First-principles data

L12 FePd3, Mo_Fe defect, 1/8 substitution; r2SCAN+rVV10 (remark: doubtful); total magnetic moment per cell 32.69 Bohr magnetons
Cu2ZnO4 (C2/c), neutral Zn-on-Cu antisite, 28-atom cell; r2SCAN; total magnetic moment per cell 1 Bohr magnetons; maximum site-projected spin moment 0.175 Bohr magnetons
MnPt8 (I4/mmm), v_Pt⁰ defect (next to 1 Mn and 11 Pt), 27-site supercell; r2SCAN+rVV10 (remark: doubtful); total magnetic moment per cell 14 Bohr magnetons
CsAuNH3 (C2/c), Ba_Cs defect, 1/8 substitution; r2SCAN+D3(BJ) (remark: doubtful); total magnetic moment per cell 0.166 Bohr magnetons; maximum site-projected spin moment 0.008 Bohr magnetons
CsIO3 (Pmn21), N_O defect (5-fold site), 1/18 substitution; r2SCAN+rVV10; total magnetic moment per cell 1 Bohr magnetons; maximum site-projected spin moment 0.686 Bohr magnetons
ScAgSe2 (P-3m1), Ti_Sc defect, 1/9 substitution; r2SCAN; total magnetic moment per cell 0.999 Bohr magnetons; maximum site-projected spin moment 0.833 Bohr magnetons
RhBO3 (R-3c), Pt_Rh defect, 1/8 substitution; r2SCAN+SOC; total magnetic moment per cell 0.975 Bohr magnetons; maximum site-projected spin moment 0.477 Bohr magnetons; maximum absolute local orbital moment 0.085 Bohr magnetons
Ba4Ta2O9 (P63/m), Ca substituting for Ta, 1 in 4; r2SCAN; total magnetic moment per cell 3 Bohr magnetons; maximum site-projected spin moment 0.944 Bohr magnetons